crystal	symmetry	system	method	net magnetization [μ_B/atom]
WVSe4 (tungsten vanadium selenide)	P-6m2, no. 187	on the lattice of WVS4	PBE+D3(BJ)	0.09